Calculated properties

| Formula | System | Method | Remark | Activation barrier from the adsorbed state [eV] | Transition-state energy relative to the separated reactants [eV] | Reverse reaction barrier relative to the adsorbed product state [eV] | Maximum uphill energy along the full pathway through desorption, from any state to any later one [eV] |
|---|---|---|---|---|---|---|---|
| alpha-cristobalite SiO2 (101) surface, single silanol coverage 4.9 /nm² | reaction O-SbCl2* + Se(SiMe3)2 → O-SbCl(Se(SiMe3))* + SiMe3Cl (ligand swap with a co-reactant; following O-H* + SbCl3 → O-SbCl2* + HCl; the grafted Sb is bonded to one O of the surface), 1.63 nm² supercell | RPBE//r2SCAN+rVV10 | not checked against measurements; a higher saddle may lie on the way | 1.34 | 1.62 | 1.01 | 1.62 |